Computed values

formula; space group; case; theory; remark; result
Rh3Co; P63/mmc; Au substituting for Rh, 1 in 18; HSE06; doubtful: the cells may be in different spin or electronic states, so their differences needn't come from the stated change; "average DOS within approximately ±0.4 eV of the Fermi level 0.621 states/eV per atom; spin polarization near EF -20.42 %; M_tot per cell 23.15 μB; largest local magnetic moment (spin contribution) 2.504 μB"
ZnGaBi; F-43m; -; rev-vdW-DF2; doubtful: it includes the strain energy of another functional's geometry; ΔHf 0.11 eV per atom
(001) β-SbO2 surface; -; thickness t = 3.9 Å; PET-OMat-S (machine-learned potential); -; surface energy per unit area 0.73 J/m²
ordered Ga0.25Al0.75As; P3m1; Sn on the Ga site (Sn_{Ga}) (site 2 of 2), 25% Sn doping; AM05; -; calculated E_LUMO − E_HOMO 0.000 eV